Calculated properties

Compound & Symmetry & Functional & Result \\
\hline
Y₃PtSi₃ & #44 & DFT (r2SCAN) & field gradient Vzz (Pt) 26.0 ×10²¹ V/m²; field gradient's asymmetry (Pt) 0.49 \\
Sr₂AuP & #11 & r2SCAN+rVV10 & field gradient Vzz (Au) 26.6 ×10²¹ V/m²; field gradient's asymmetry (Au) 0.36; quadrupole coupling size (Au) 352 MHz; highest NQR line (Au) 180 MHz \\
Rb₂HgTeO₄ & #82 & r2SCAN+rVV10 & field gradient Vzz (Hg) 9.81 ×10²¹ V/m²; field gradient's asymmetry (Hg) 0.00; quadrupole coupling size (Hg) 91.8 MHz; highest NQR line (Hg) 45.9 MHz \\
Hf₆IrSb₂ & #189 & DFT (r2SCAN) & field gradient Vzz (Ir) 41.6 ×10²¹ V/m²; field gradient's asymmetry (Ir) 0.00; quadrupole coupling size (Ir) 822 MHz; highest NQR line (Ir) 411 MHz \\
Sr3Ga2 & P4/mbm & DFT (r2SCAN) & field gradient Vzz (Ga) -6.93 ×10²¹ V/m²; field gradient's asymmetry (Ga) 0.42; quadrupole coupling size (Ga) 28.7 MHz; highest NQR line (Ga) 14.7 MHz \\
Sc₂NiPt & #123 & DFT (r2SCAN) & field gradient Vzz (Pt) -5.32 ×10²¹ V/m²; field gradient's asymmetry (Pt) 0.00 \\
BaSr₂Pt₂ & #127 & DFT (r2SCAN) & field gradient Vzz (Pt) -19.0 ×10²¹ V/m²; field gradient's asymmetry (Pt) 0.95 \\
SrPt₂Al₂ & #139 & DFT (r2SCAN) & field gradient Vzz (Pt) -13.2 ×10²¹ V/m²; field gradient's asymmetry (Pt) 0.00 \\
BaNiIr₂ & #166 & DFT (r2SCAN) & field gradient Vzz (Ir) 22.1 ×10²¹ V/m²; field gradient's asymmetry (Ir) 0.00; quadrupole coupling size (Ir) 436 MHz; highest NQR line (Ir) 218 MHz \\
Pd₉Au₂Bi₄ & #164 & DFT (r2SCAN) & field gradient Vzz (Au) -7.81 ×10²¹ V/m²; field gradient's asymmetry (Au) 0.00; quadrupole coupling size (Au) 103 MHz; highest NQR line (Au) 51.6 MHz \\
RhPd6Au & P4/mmm & DFT (r2SCAN) & field gradient Vzz (Au) 2.34 ×10²¹ V/m²; field gradient's asymmetry (Au) 0.00; quadrupole coupling size (Au) 30.9 MHz; highest NQR line (Au) 15.5 MHz \\
Pd₃PtB₂ & #6 & DFT (r2SCAN) & field gradient Vzz (Pt) 13.9 ×10²¹ V/m²; field gradient's asymmetry (Pt) 1 \\
Zr₃Ir₂In₃ & #189 & DFT (r2SCAN) & field gradient Vzz (Ir) 26.3 ×10²¹ V/m²; field gradient's asymmetry (Ir) 0.00 \\
AuScGeS3 & Cmcm & DFT (r2SCAN) & field gradient Vzz (Au) -41.4 ×10²¹ V/m²; field gradient's asymmetry (Au) 0.11; quadrupole coupling size (Au) 547 MHz; highest NQR line (Au) 274 MHz \\
Y2Fe2Rh2IrB4 & Fmmm & DFT (r2SCAN) & field gradient Vzz (Ir) 16.4 ×10²¹ V/m²; field gradient's asymmetry (Ir) 0.24; quadrupole coupling size (Ir) 323 MHz; highest NQR line (Ir) 163 MHz \\
LaIrP2 & R-3m & DFT (r2SCAN) & field gradient Vzz (Ir) 7.36 ×10²¹ V/m²; field gradient's asymmetry (Ir) 0.00 \\
Rh2IrPt & Pmmm & DFT (r2SCAN) & field gradient Vzz (Ir) -0.62 ×10²¹ V/m²; field gradient's asymmetry (Ir) 0.90; quadrupole coupling size (Ir) 12.1 MHz; highest NQR line (Ir) 6.84 MHz \\
Sc₄Rh₂PtAu & #166 & DFT (r2SCAN) & field gradient Vzz (Pt) 1.66 ×10²¹ V/m²; field gradient's asymmetry (Pt) 0.00; field gradient Vzz (Au) -1.54 ×10²¹ V/m²; field gradient's asymmetry (Au) 0.00 \\
CsHgF₅ & #74 & DFT (r2SCAN) & field gradient Vzz (Hg) -28.5 ×10²¹ V/m²; field gradient's asymmetry (Hg) 0.05 \\
Ba₃Au₂Bi₄ & #12 & r2SCAN+rVV10 & field gradient Vzz (Au) 25.2 ×10²¹ V/m²; field gradient's asymmetry (Au) 0.58; quadrupole coupling size (Au) 333 MHz; highest NQR line (Au) 175 MHz \\
ScPdPt2 & P4/mmm & DFT (r2SCAN) & field gradient Vzz (Pt) -10.4 ×10²¹ V/m²; field gradient's asymmetry (Pt) 0.28 \\
MgCu2-type YbPt₂ & - & DFT (r2SCAN) & field gradient Vzz (Pt) -23.5 ×10²¹ V/m²; field gradient's asymmetry (Pt) 0.00 \\
Ba₅IrAu₂ & #15 & DFT (r2SCAN) & field gradient Vzz (Ir) 5.45 ×10²¹ V/m²; field gradient's asymmetry (Ir) 0.40; quadrupole coupling size (Ir) 107 MHz; highest NQR line (Ir) 55.2 MHz; field gradient Vzz (Au) -10.1 ×10²¹ V/m²; field gradient's asymmetry (Au) 0.68 \\
Ag₂PbAuCl₆ & #2 & r2SCAN+rVV10 & field gradient Vzz (Au) 3.75 ×10²¹ V/m²; field gradient's asymmetry (Au) 1 \\